| compound | case | method | remark | bond dissociation energy at 0 K [eV] |
|---|---|---|---|---|
| gas-phase dissociation Zr(OMe)4(CO) → Zr(OMe)3(CO) + OCH3 | - | ωB97M-V//ωB97X-D3(BJ) | not checked against measurements | 4.43 |
| gas-phase dissociation La(iPrCp)3 → La(iPrCp)2 + iPrCp | - | r²SCAN-D4//ωB97X-D3(BJ) | not checked against measurements | 3.99 |
| vapor-phase (CF₃)₂CHOH splitting into neutral CF₃CHCF₃ and OH fragments | parent molecule: hexafluoroisopropanol | ωB97M-V//ωB97X-D3(BJ) | not checked against measurements | 4.07 |
| F atom loss from gaseous OsOF₂ to form OsOF | - | ωB97M-V//ωB97X-D3(BJ) | not checked against measurements | 4.71 |
| the gas-phase dissociation SiMe2(SMe) → SiMe2 + SMe | - | ωB97M-V//ωB97X-D3(BJ) | not checked against measurements | 2.56 |
| Cl atom loss from gaseous LaHCl₂ to form LaHCl | - | ωB97M-V//ωB97X-D3(BJ) | not checked against measurements | 5.41 |
| gas-phase dissociation MnMe → Mn + CH3 | - | r²SCAN-D4//ωB97X-D3(BJ) | not checked against measurements; a ground state's spin is unsure | 1.66 |
| gas-phase dissociation Ta(NtBu)H2 → Ta(NtBu)H + H | - | B2GP-PLYP-D3(BJ)//ωB97X-D3(BJ) | not checked against measurements; a ground state's spin is unsure; lacks the spin-orbit correction | 3.30 |
| gas-phase dissociation ScMe2 → ScMe + CH3 | - | CCSD(T)//ωB97X-D3(BJ) | not checked against measurements | 2.50 |
| F atom loss from gaseous SbF₂ to form SbF | - | PBE0-D3(BJ)//ωB97X-D3(BJ) | not checked against measurements | 4.40 |
| I atom loss from gaseous C₂F₅I to form C₂F₅ | parent molecule: pentafluoroiodoethane | r²SCAN-D4//ωB97X-D3(BJ) | not checked against measurements | 2.11 |
| H atom loss from gaseous RhHCl₂ to form RhCl₂ | - | B2GP-PLYP-D3(BJ)//ωB97X-D3(BJ) | not checked against measurements; a ground state's spin is unsure | 2.32 |